Computed values

Fe2Rh2Pt5 in Fmmm, #69 by DFT-r2SCAN -> DOS at the Fermi level (SOC included) 0.71 per eV per atom, cohesive energy including spin-orbit coupling 5.26 eV atom⁻¹
CuMnS2 in I-42d, #122 by DFT-r2SCAN -> Cu 3d partial density of states at the Fermi level per eV per Cu atom 0.46, Mn 3d partial density of states at the Fermi level per eV per Mn atom 0.30, S 3p partial density of states at the Fermi level per eV per S atom 0.48
KCa3RhO6 in R-3c, #167 by DFT-r2SCAN -> average volume per atom 13.1 Å3/atom
RhIrTaO6 in P42nm by DFT-r2SCAN -> bulk modulus B 267 GPa
La4Se7S in P1, #1 by r²SCAN+rVV10 -> occupied S 3p band center relative to the valence band maximum -2.75 eV
Co3Ir2Pt2 in C2/m, #12 by DFT-r2SCAN -> ΔE_f -0.02 eV atom⁻¹
PtAuF6 in C2/c, #15 by DFT-r2SCAN -> calculated density 6.96 g/cc
Rb2ScInBr6 in R-3 by DFT-HSE06 -> computed lowest direct bandgap 3.17 eV, computed E_g (with SOC) 3.14 eV
Ba2Sb2Se5 in P21 by r²SCAN+rVV10 -> electron DOS mass m_de 1.6 m0, N_C (300 K) 5.3e+19 per cm³, splitting between the lowest and second-lowest conduction bands 0.00 eV, m_h 1.7 m0, density of states effective mass of holes 2.0 m0, valence-band effective DOS at room temperature 7.1e+19 per cm³
Cu2CoGeSe4 in I-42m by DFT-r2SCAN -> energy above the ground-state hull 12 meV/atom, cohesive energy 3.63 eV atom⁻¹, calculated density 5.59 g/cc [experimental value: density = 5.57 g/cm³ (tetragonal, X-ray density)]
Ti5Tc4Cu in P4/mmm by DFT-r2SCAN -> ΔE_f -0.48 eV atom⁻¹
BaLaIn2 in P4/mmm, #123 by DFT-r2SCAN -> bulk modulus B 35 GPa
CuAgAu2 in P4/mmm, #123 by DFT-r2SCAN -> Im ε_inter at ħω = 0.5 eV 26, Im ε_inter at ħω = 0.75 eV 19, Im ε_inter at ħω = 1 eV 11, Im ε_inter at ħω = 1.25 eV 5.1, Im ε_inter at ħω = 1.5 eV 2.7, Im ε_inter at ħω = 2 eV 3.9
Na3WO4F in Pnma, #62 by DFT-r2SCAN -> EFG tensor eigenvalue V_zz for W 0.94 ×10²¹ V/m², W-site field-gradient asymmetry parameter 0.85, EFG tensor eigenvalue V_zz for F -1.68 ×10²¹ V/m², F-site field-gradient asymmetry parameter 0.06
C2H12Fe2N2O10P2 in P2_1/c, #14 by r²SCAN+U+rVV10 shifted to the HSE06 gap -> refractive index at 589 nm at 35° to the c axis 1.72, RI at 589 nm (along b) 1.78, refractive index at 589 nm for light polarized at 39° to a 1.78
Sr3Sc(BO3)3 in R-3, #148 by DFT-r2SCAN -> Sc 3d orbital occupancy per atom 1.2, occupied Sc 3d band center relative to the valence band maximum -3.08 eV, B 2p orbital occupancy per atom 1.0, occupied B 2p band center relative to the valence band maximum -4.07 eV, O 2p orbital occupancy per atom 5.1, occupied O 2p band center relative to the valence band maximum -2.36 eV
MoCrSi4 in P4/mmm, #123 by DFT-r2SCAN -> volume-specific absorption cross-section σ_abs/V of a small sphere in H₂O (400–700 nm) 3.6 μm²/μm³, volume-specific absorption cross-section σ_abs/V of a small sphere in H₂O (700–1350 nm) 1.6 μm²/μm³
Rb3TaPo2S2 in Fmm2, #42 by r²SCAN+rVV10 -> computed SOC-corrected minimum direct gap 1.50 eV
BaNiIn3 in I4mm, #107 by DFT-r2SCAN -> average volume per atom 25.8 Å3/atom
Ca8Fe3N8 in C2/m, #12 by DFT-r2SCAN -> Fe 3d orbital occupancy per atom 6.3, centroid of the occupied Fe 3d PDOS (E_F = 0) -3.42 eV, N 2p orbital occupancy per atom 4.6, centroid of the occupied N 2p PDOS (E_F = 0) -3.33 eV
YIrC in P4_2/mmc, #131 by DFT-r2SCAN -> ⟨q_Bader⟩(Y) 1.90 e, ⟨q_Bader⟩(Ir) -0.51 e, ⟨q_Bader⟩(C) -1.39 e
EuB2H6 in C2/m, #12 by r²SCAN shifted to the HSE06 gap -> refractive index at 589 nm at 49° to the c axis 1.95, refractive index at 589 nm for light polarized at 14° to a 2.05, RI at 589 nm (along b) 2.05
FeBr2·4H2O in P2_1/c, #14 by r²SCAN+U+rVV10 -> electron m* (∥ b) 16 m0, a-axis electron effective mass 33 m0
Ti3Te4Se2 in P3m1 by r²SCAN+rVV10 -> Fermi-level density of states 0.34 per eV per atom
NaAg2AcCl6 in R3, #146 by r²SCAN+rVV10 -> m_e* in the ab plane 0.43 m0, effective electron mass in the c direction 0.41 m0
Sr2MgBiSb in Cmc2_1, #36 by r²SCAN+rVV10 -> shear modulus 20.1 GPa, Young's modulus (Y) 50.0 GPa, transverse contraction ratio 0.24, calculated density 5.14 g/cc, bulk modulus 29.8 GPa, universal elastic anisotropy index 1.3
La4GeSbS2 in P2/m, #10 by r²SCAN+rVV10 -> centroid of the occupied S 3p PDOS (E_F = 0) -4.22 eV
Ti3TaN in C2/m, #12 by DFT-r2SCAN -> Ti 3d orbital occupancy per atom 2.8, centroid of the occupied Ti 3d PDOS (E_F = 0) -1.84 eV, Ta 5d orbital occupancy per atom 4.1, centroid of the occupied Ta 5d PDOS (E_F = 0) -1.87 eV, N 2p orbital occupancy per atom 4.2, centroid of the occupied N 2p PDOS (E_F = 0) -5.40 eV
LaSc4Au5 in P4/mmm, #123 by DFT-r2SCAN -> ρλ along the worst axis 42.0 ×10⁻¹⁶ Ω m²
Fe2In2O7 in Fd-3m, #227 by r²SCAN+U -> Im ε_inter at ħω = 0.5 eV 6.3, Im ε_inter at ħω = 0.75 eV 10, Im ε_inter at ħω = 1 eV 7.4, Im ε_inter at ħω = 1.25 eV 3.8, Im ε_inter at ħω = 1.5 eV 3.0, Im ε_inter at ħω = 2 eV 4.0
Co2IrPd in P4/mmm, #123 by DFT-r2SCAN -> ΔE_f 0.06 eV atom⁻¹
Y3Zn4Sn2 in C2/m, #12 by DFT-r2SCAN -> unscreened intraband plasma energy 2.87 eV, lowest of the three principal unscreened plasma energies 2.09 eV, lowest bulk plasmon energy 13.57 eV, α_s (opaque sample) 48 %, daylight transmittance of a 10 nm film 28 %, width of the hyperbolic frequency range 0.00 eV